When the reaction O(surface) + Cl2(g) → 2 Cl(surface) + 1/2 O2(g) on initially bare α-MoO3(010), after replacing 3.1 O per nm² by 2 Cl each (1.29 nm² cell) is calculated with RPBE//r2SCAN+rVV10 (remark: not checked against measurements; a rebuilt layer, which a real surface needn't reach; the slab may be too thin), the mean reaction energy (from zero up to this coverage) is 0.58 eV. We ran rev-vdW-DF2 on RhCl3 adsorbed on Si-terminated MnP-type RhSi(011) (axes b < a < c) precovered with 20.2 Rh per nm² (supercell area of 1.58 nm²) (remark: this method missed its lab check on clean surfaces; an adsorbed state may be short-lived; it may split as it lands) and found that its adsorption energy (negative if bound) is -6.23 eV. We ran HSE06 on r2SCAN geometries on an O atom (bonded to 2 In and 1 Ga at 1.90 to 2.30 Å) in a-In-Ga-O (cation ratio In:Ga = 2:1) (melt-quench model no. 7, without defects) (remark: such values missed their lab check; a learned potential made the glass; the sign means little, as η is near 1) and found that its quadrupole coupling C_Q of ¹⁷O is -3.51 MHz. When perovskite-type BaZrO3 co-doped on the Zr sublattice with 1 Al and 1 Nb per 8 formula units (lowest arrangement found, stress-free, space group Pm-3m, pseudocubic axes a ≤ b ≤ c) is calculated with PBEsol on r2SCAN+rVV10 geometries (remark: not checked against measurements), the mean Born effective charge of Ba along a is 2.76 e, the mean Born effective charge of Ba along b is 2.76 e, the mean Born effective charge of Ba along c is 2.76 e, the mean Born effective charge of Zr along a is 6.12 e, the mean Born effective charge of Zr along b is 6.12 e and the mean Born effective charge of Zr along c is 6.12 e. We ran HSE06 on Hf_Zr–N_O in monoclinic zirconium(IV) oxide (charge +2, spin 1/2, on the O site with 3 Zr at a mean 2.09 Å, about C1 symmetry, nucleus: O with 3 Zr at 2.07 to 2.17 Å, 2.63 Å from the atom with the most spin) and found that its isotropic ¹⁷O hyperfine coupling a is -4.76 MHz, its axial ¹⁷O hyperfine coupling b (A∥ = a + 2b) is -4.75 MHz, its quadrupole coupling eQVzz/h of ¹⁷O is 0.63 MHz, its field-gradient asymmetry η is 0.87, its net spin on the atom (in its Voronoi cell) is 0.029 electrons and its net s spin on the atom (in its PAW sphere) is 0.001 electrons. When Mo_i in alpha-gallium mononitride (charge +3, spin 3/2, about Cs symmetry, nucleus: Ga with 4 N at 1.91 to 2.02 Å, 2.81 Å from the atom with the most spin) is calculated with DD-PBE0 on HSE06 geometries (remark: the isotropic part lacks core polarization), the isotropic ⁶⁹Ga hyperfine coupling a is 8.61 MHz and the axial ⁶⁹Ga hyperfine coupling b (A∥ = a + 2b) is -0.40 MHz. We ran HSE06-D3(BJ)//r2SCAN+rVV10 with a ωB97M-V cluster correction on the etch step F(g) → F (on the site's neighbour Si), with the surface's Si-Si parted (the first reaction of F• near the Si-Si back bond of (*Ge)(*Si)(*SiF)SiF; Ge in place of one of the site's Si neighbours) on Si(100)-(2×1), with one F on each dimer atom (1.18 nm² cell) (remark: not checked against measurements) and found that its reaction energy (from the separated reactants to the product) is -3.17 eV. When CHCCHC(a) → CCHCC(a) + H(a) on the Ir(100) facet is calculated with r2SCAN+rVV10//rev-vdW-DF2 (remark: not checked against measurements), the reaction energy (each species adsorbed separately) is 0.25 eV. We ran PBEsol on r2SCAN geometries on Be_i in dipalladium silicide (#189) (remark: not checked against measurements) and found that its solution energy (against bulk Be) is -0.09 eV. We ran rev-vdW-DF2 on the reaction Al(CH3CH(CH2)CH3)3* → Al(CH3CH(CH2)CH3)2* + CH3CH(CH2)CH3* on Al/Ni-terminated NiAl(110) precovered with 1.8 PF3 per nm² (supercell area of 1.64 nm²) (remark: this method missed its lab check on clean surfaces' barriers; the saddle has no imaginary mode on a rigid slab) and found that its energy of the transition state relative to the gas-phase reactant is -1.24 eV. When AlH(CH3)2* → Al(CH3)2* + H* on Cl-precovered, Al-terminated Al3Ti(110) (10.0 Cl/nm²) (supercell area of 1.4 nm²) is calculated with rev-vdW-DF2 (remark: this method missed its lab check on clean surfaces' barriers; the surface itself rearranges; the layer rearranges into a lower form than its reference; an adsorbed state may be short-lived; the layer has a lower arrangement that the search missed; the barrier may be far too high, as the path may not begin at the reactant's lowest pose; the saddle has no imaginary mode on a rigid slab; may include a further rebuilding of the surface), the reverse activation barrier from the separately adsorbed products is 0.94 eV. When an ordered monolayer of the carboxylic acid C12H22O2 (R-COOH → RCOO* + ½ H2, R = undec-10-enyl) on pristine (111) facet of Au (5.49 molecules/nm², 2 per cell) is calculated with rev-vdW-DF2 (remark: without the herringbone reconstruction), the number of gauche bonds in the tails is 0 per cell, the mean number of bonds to the surface is 2 per molecule and the mean bond length from the molecule's O to the surface's Au is 2.23 Å. We ran HISS on O_i near the SiO2/Si0.75Ge0.25(001) interface, Si0.75Ge0.25 strained to Si (Si0.75Ge0.25, 1.8 Å from interface 1, bonding to Si: 2 at charge 0, 2 at charge -2) (remark: one site in one model; one charge is only metastable; its rebonding leaves an atom further out short of a bond; its depth differs with its charge; the same calculation in HSE06 missed its lab check) and found that its transition level above valence band of Si0.75Ge0.25 (-1/-2) is 1.45 eV. We ran harmonic transition-state theory on RPBE//rev-vdW-DF2 on the elementary step SiFI3* → SiI3* + F* on the Si-terminated ZrSi2(021) surface, axes c < a < b (remark: the path may rise further; only an estimate, as no saddle converged; further bonds break past the saddle; the reactant is unbound in this method, so this means little) and found that its log10 of the forward rate constant in s⁻¹ (200 °C) is 11.5, its log10 of the forward rate constant in s⁻¹ (300 °C) is 11.6 and its log10 of the forward rate constant in s⁻¹ (400 °C) is 11.7. When Be_In in zinc-blende indium monophosphide (tetrahedral Td center with net charge -1) is calculated with RPBE at r2SCAN's lattice, the mean distance from Be to 4 P neighbours (for the defect's Be, 64-site cell, one k-point) is 2.246 Å. We ran RPBE at r2SCAN's lattice on C_Si–C_Si in 3C-carborundum (#216) (3C polytype, charge +1, Cs symmetry, local vibrational mode: the 3rd highest of 5, mostly of atoms other than the defect's C and C, in a phonon gap) (remark: its lab check passed, but had no case like this) and found that its harmonic wavenumber is 705 cm-1. When the recoil ejection of F from the surface of pristine Mo(110) after an uptake of 1.2 F atoms nm⁻² (5.442 eV F recoil perpendicular to and away from the surface, outermost site, 3 F–Mo surface bonds, cell area 0.84 nm², 0 K, one run) is calculated with r2SCAN molecular dynamics (remark: the fragment may still share charge with the slab where its flight was stopped), the kinetic energy of the F along the normal (at 7.44 fs) is 4.62 eV, the kinetic energy of the F along the normal (at 15.84 fs) is 3.36 eV, the kinetic energy of the F along the normal (at 24.03 fs) is 2.47 eV, the kinetic energy of the F along the normal (at 35.73 fs) is 1.68 eV, the kinetic energy of the F along the normal (at 49.63 fs) is 1.28 eV and the kinetic energy of the F along the normal (at 62.33 fs) is 1.16 eV. We ran PBEsol on the band of the antisymmetric C-H stretch of CH3 bonded to Si (6 modes per cell) at the reacting site after the step O-H* + SiMe3(NMe2) → O-SiMe3* + HNMe2 on a-InGaZnO4 surface at a coverage of 6.9 OH/nm² (1.2 nm² surface cell) (remark: such values missed their lab check in r2SCAN+rVV10; one small patch, and a learned potential made the glass; the product may have lower forms) and found that its harmonic wavenumber (intensity-weighted mean) is 3030 cm-1. We ran ωB97M-V//ωB97X-D3(BJ) on the gas-phase ion-pair formation e⁻ + SiF(NMe2) → SiF⁻ + NMe2⁺ (rearranged) + e⁻ (remark: not checked against measurements) and found that its thermochemical threshold energy at 0 K is 9.22 eV. When a Si dangling bond (backed by two Si and one Ge) with As in place of the Si near the interface of SiO2 on Si0.5Ge0.5(001) strained to Si (at a depth of 0.8 Å in the Si0.5Ge0.5 from interface 2) is calculated with HSE06 (remark: one site in one model; not checked against measurements), the passivation reaction energy (negative if exothermic) exchanging atoms with grey As and Si (Fermi level at mid-gap of Si0.5Ge0.5) is -1.38 eV. We ran HSE06 on La on Zr's site next to interstitial H in HfZrO4 (Pc) (polar orthorhombic phase, Hf and Zr in alternate (001) planes, charge +1, spin 1/2, about C1 symmetry, nucleus: La with 8 O at 2.30 to 2.91 Å and 1 H at 2.92 Å, part of the defect, 2.31 Å from the atom with the most spin) (remark: a lower, rearranged state exists; the isotropic part lacks core polarization) and found that its principal ¹³⁹La hyperfine value (smallest in size) is 78.8 MHz, its principal ¹³⁹La hyperfine value (middle in size) is 79.5 MHz and its principal ¹³⁹La hyperfine value (largest in size) is 227 MHz. When Be-doped layered hexagonal Zn0.67Mg0.33O (4.17% of cation sites, layers held flat) (zero stress, one Zn30Mg16Be2O48 special quasirandom structure (SQS)) is calculated with r2SCAN (remark: not checked against measurements), the energy relative to the wurtzite phase is 68.4 meV per formula unit. We ran PBEsol ΔSCF on r2SCAN+rVV10 geometries on a W atom (in C2H5Cl3W; bonded to C and 3 Cl, and to O of the surface) of the adsorbed product of the step O-WCl4* + BEt3 → O-WEtCl3* + BEt2Cl (earlier: WCl5 binds at O-H and loses Cl as HCl) on α-cristobalite SiO2 (101) with silanol number αOH = 4.9 nm⁻² (single silanols) (at a coverage of 0.61/nm²) (remark: not checked against measurements; the product may have lower forms; about the mean of a spin-split line; less sure for a transition metal in a compound) and found that its core-level W 4f7/2 binding-energy shift (relative to W bonded to 6 F in gaseous WF6) is -4.90 eV. We ran optB86b-vdW on r2SCAN geometries on silicon diffusion by exchange with a vacancy in niobium trialuminide (#139) (replacing aluminum, with an aluminum-site vacancy as its partner) (remark: the same calculation in r2SCAN missed its lab check) and found that its activation energy of diffusion at a fixed vacancy concentration is 0.73 eV.